First-principles data

Au₂InSr₅ (I4/mcm)
functional: r²SCAN
principal component of the electric field gradient at the gold site: -13.5 ×10²¹ V/m²
asymmetry parameter of the electric field gradient at Au: 0.70
magnitude of the Au quadrupole coupling constant: 178 MHz
highest nuclear quadrupole resonance frequency of gold: 95.9 MHz

CoO₇P₂ (P2₁)
functional: r²SCAN+U
principal component of the electric field gradient at the cobalt site: -14.3 ×10²¹ V/m²
asymmetry parameter of the electric field gradient at Co: 0.13
magnitude of the Co quadrupole coupling constant: 145 MHz
highest nuclear quadrupole resonance frequency of cobalt: 31.1 MHz

Pt₄SiSr₄ (P4₂/n)
functional: r²SCAN
principal component of the electric field gradient at the platinum site: -23.9 ×10²¹ V/m²
asymmetry parameter of the electric field gradient at Pt: 0.60

Ca2Pt3Au4 (Fmmm)
functional: r²SCAN
principal component of the electric field gradient at the gold site: -19.5 ×10²¹ V/m²
asymmetry parameter of the electric field gradient at Au: 0.59

AgPtZn₆ (P6̄m2)
functional: r²SCAN
principal component of the electric field gradient at the platinum site: -2.31 ×10²¹ V/m²
asymmetry parameter of the electric field gradient at Pt: 0.00

Tl3HgCd2F9 (P-3m1)
functional: r²SCAN
principal component of the electric field gradient at the mercury site: 1.45 ×10²¹ V/m²
asymmetry parameter of the electric field gradient at Hg: 0.00
magnitude of the Hg quadrupole coupling constant: 13.5 MHz
highest nuclear quadrupole resonance frequency of mercury: 6.76 MHz

BaGa₂MgPt₂ (P3̄m1)
functional: r²SCAN
principal component of the electric field gradient at the platinum site: 15.2 ×10²¹ V/m²
asymmetry parameter of the electric field gradient at Pt: 0.00

PtRhY₂ (Pmc2₁)
functional: r²SCAN
principal component of the electric field gradient at the platinum site: 16.7 ×10²¹ V/m²
asymmetry parameter of the electric field gradient at Pt: 0.30

IrNb₂Pd₂ (Immm)
functional: r²SCAN
principal component of the electric field gradient at the niobium site: -1.45 ×10²¹ V/m²
principal component of the electric field gradient at the iridium site: 9.22 ×10²¹ V/m²
asymmetry parameter of the electric field gradient at Ir: 0.94

LaRh2PtB (P4/mmm)
functional: r²SCAN
principal component of the electric field gradient at the rhodium site: -3.58 ×10²¹ V/m²

AlSrY (Cmcm)
functional: r²SCAN
principal component of the electric field gradient at the aluminum site: -1.21 ×10²¹ V/m²
asymmetry parameter of the electric field gradient at Al: 0.40
magnitude of the Al quadrupole coupling constant: 4.30 MHz
highest nuclear quadrupole resonance frequency of aluminum: 1.25 MHz

IrLaO₆Rh (P3̄1c)
functional: r²SCAN
principal component of the electric field gradient at the rhodium site: -0.42 ×10²¹ V/m²

Ba₂GeNi₂ (R3̄m)
functional: r²SCAN+rVV10
principal component of the electric field gradient at the barium site: -6.72 ×10²¹ V/m²
magnitude of the Ba quadrupole coupling constant: 38.3 MHz
highest nuclear quadrupole resonance frequency of barium: 19.2 MHz
principal component of the electric field gradient at the nickel site: 3.72 ×10²¹ V/m²
magnitude of the Ni quadrupole coupling constant: 14.6 MHz
highest nuclear quadrupole resonance frequency of nickel: 7.29 MHz

Y3IrPtAgIn3 (P-6)
functional: r²SCAN
principal component of the electric field gradient at the platinum site: 39.3 ×10²¹ V/m²
asymmetry parameter of the electric field gradient at Pt: 0.00

IrNb₁₄Rh (Cmmm)
functional: r²SCAN
principal component of the electric field gradient at the iridium site: 24.6 ×10²¹ V/m²
asymmetry parameter of the electric field gradient at Ir: 0.32
magnitude of the Ir quadrupole coupling constant: 486 MHz
highest nuclear quadrupole resonance frequency of iridium: 247 MHz

YHfIr (Pnma)
functional: r²SCAN
principal component of the electric field gradient at the iridium site: 29.6 ×10²¹ V/m²
asymmetry parameter of the electric field gradient at Ir: 0.49
magnitude of the Ir quadrupole coupling constant: 584 MHz
highest nuclear quadrupole resonance frequency of iridium: 303 MHz